{"formula": "WNbS2Se2", "sg": "Amm2", "xc": "BEEF-vdW", "V/N [Å³ per atom]": 21.5}
{"formula": "In3AlSbP3", "sg": "Pmm2", "xc": "MACE-MPA-0 (machine-learned potential)", "V/N [Å³ per atom]": 27.1}
{"formula": "Sc2Ag3", "sg": "I4/mmm", "case": "at 2.5 GPa", "xc": "DFT-HSE06", "V/N [Å³ per atom]": 18.9}
{"formula": "chalcopyrite CuBSe2", "sg": "I-42d", "xc": "SevenNet-0 (machine-learned potential)", "V/N [Å³ per atom]": 17.3}
{"formula": "TaCu3Al2", "sg": "P4/mmm", "xc": "DFT-r2SCAN", "V/N [Å³ per atom]": 13.4}
{"formula": "Sr2RuZnO6", "sg": "C2/m", "xc": "DFT-r2SCAN", "V/N [Å³ per atom]": 12.2}
{"formula": "CdZn3Te2S2", "sg": "Amm2", "xc": "rev-vdW-DF2", "V/N [Å³ per atom]": 25.9}
{"formula": "ordered Ta0.5Nb0.5Co3", "sg": "Fm-3m", "case": "biaxially strained by +2% in the (110) plane", "xc": "r2SCAN+rVV10", "V/N [Å³ per atom]": 11.9}
{"formula": "HfTa2CN2", "sg": "I4mm", "xc": "r2SCAN+D3(BJ)+SOC", "V/N [Å³ per atom]": 11.1}
{"formula": "Ga2AlPAs2", "sg": "I-4m2", "case": "biaxially strained by +0.8% in the (001) plane", "xc": "PET-OMAD-S (machine-learned potential)", "V/N [Å³ per atom]": 22.1}
{"formula": "RbKNa2SeS", "sg": "Imm2", "xc": "r2SCAN+SOC", "V/N [Å³ per atom]": 28.5}
{"formula": "ScSbO4", "sg": "Cmmm", "xc": "DFT-PBEsol", "V/N [Å³ per atom]": 11.9}
{"formula": "Sc3AlN4", "sg": "I4/mmm", "case": "-1% biaxial strain in the (001) plane", "xc": "DFT-HSE06", "V/N [Å³ per atom]": 10.5}
{"formula": "GaAl3P2As2", "sg": "R3m", "xc": "DFT-r2SCAN", "V/N [Å³ per atom]": 21.6}
{"formula": "AlSiCN", "sg": "P3m1", "case": "biaxially strained by -3% in the (11-20) plane", "xc": "DFT-PBEsol", "V/N [Å³ per atom]": 10.0}
{"formula": "NiAlGe", "sg": "F-43m", "xc": "PET-OMAD-S (machine-learned potential)", "V/N [Å³ per atom]": 14.5}